Calculated properties

[HSE06] Sm3TmO6 [R-3] (remark: 4f levels left out): calculated least direct gap = 5.66 eV, calculated band gap with spin-orbit coupling = 5.61 eV
[an estimate of Ce³⁺'s light (r2SCAN+U ΔSCF and a learned potential's force constants)] Gd3NCl6 [P-1]: estimated Stokes shift of Ce³⁺ = 0.30 eV, estimated width of each of Ce³⁺'s two emission bands at 300 K = 225 meV
[r2SCAN] CoNiSi4 [P4/mmm]: density = 5.03 g/cm³, cohesive energy = 5.10 eV/atom, states at Fermi level = 0.168 per eV per atom
[RPBE] HfNbSn intermetallic [I4/mmm], (001)-oriented surface: adsorption energy of whole H2O in RPBE = -0.51 eV
[r2SCAN] FeY2SbO7 [Imma]: largest atomic moment = 3.91 μB, magnetisation = 0.00 T, lead of parallel spins over the best other order = -92 meV per magnetic atom
[r2SCAN] PtTl intermetallic [P63/mmc]: volume = 21.8 Å³/atom
[r2SCAN] Co4Ta2O9 (cobalt tantalum oxide) [P-3c1]: shear modulus = 51 GPa, Young's modulus = 141 GPa
[r2SCAN] Be15NiO16 (beryllium nickel oxide) [P1], (010)-oriented surface: surface energy = 1.37 J/m2
[r2SCAN] Bi5PS6 [C2/m]: volume = 25.7 Å³/atom
[r2SCAN] Ag3PTe4 [Pmn21]: volume = 30.4 Å³/atom
[r2SCAN] HfTi2N (hafnium titanium nitride) [P63/mmc]: density = 8.13 g/cm³, energy above competing phases = 115 meV/atom, cohesive energy = 6.13 eV/atom, states at Fermi level = 0.97 per eV per atom
[optB86b-vdW] LiNb2Te4 (lithium niobium telluride) [P3m1]: formation energy = -0.53 eV/atom
[r2SCAN+rVV10] Ba3Hg2O (barium mercury oxide) [Cmcm]: volume = 33.9 Å³/atom
[HSE06] CaTi2O5 (calcium titanium oxide) [Pmmn]: calculated least direct gap = 4.91 eV, density = 3.44 g/cm³, energy above competing phases = 11 meV/atom
[r2SCAN] ZnLi2GeTe4 [I-4]: density = 4.59 g/cm³, energy above competing phases = -3 meV/atom, cohesive energy = 2.82 eV/atom
[r2SCAN+rVV10] Cs2N2O5 [Ima2]: net magnetic moment = 0.00 μB/atom